Computed values

Within r2SCAN, Na6OCl4 in R-3c is found to have a distance to the next valence band of 0.16 eV.
Within r2SCAN+rVV10, Cs3BeCl5 in I4/mcm, #140 is found to have a distance to the next valence band of 0.00 eV.
C9H19BN4O5 in Cc, #9 was studied in r2SCAN+rVV10, where its distance to the next valence band equals 0.00 eV.
Li3GaGeO5 in Pna21 was studied in r2SCAN, where its distance to the next valence band equals 0.00 eV.
C15H13NO2 in P-1, #2 was studied in r2SCAN+rVV10, where its distance to the next valence band equals 0.16 eV.
CsIrO4 in C2/c, #15 was studied in r2SCAN, where its distance to the next valence band equals 0.00 eV.
Within r2SCAN+rVV10, Rb2Ba(SeO3)2 in R-3m, #166 is found to have a distance to the next valence band of 0.41 eV.
Within r2SCAN, RbTa3O6(TeO3)2 in Pbcm is found to have a distance to the next valence band of 0.00 eV.
Within r2SCAN+rVV10, CsP in P212121, #19 is found to have a distance to the next valence band of 0.03 eV.
Ba8As4OF2 in I4/mmm, #139 was studied in r2SCAN+rVV10, where its distance to the next valence band equals 0.00 eV.
Within r2SCAN+rVV10, TeSe2 in P21, #4 is found to have a distance to the next valence band of 0.00 eV.
Y2PbAt2 in R-3m, #166 was studied in r2SCAN+rVV10, where its distance to the next valence band equals 0.00 eV.
Within r2SCAN+rVV10, rhombohedral perovskite CsGeCl3 is found to have a distance to the next valence band of 2.58 eV.
RbHgIrCl6 in P312, #149 was studied in r2SCAN+rVV10, where its distance to the next valence band equals 0.01 eV.
KAuCO3 in Ibca, #73 was studied in r2SCAN, where its distance to the next valence band equals 0.00 eV.
Within r2SCAN+rVV10, Cs3BaSr2Br9 in P-3m1 is found to have a distance to the next valence band of 0.00 eV.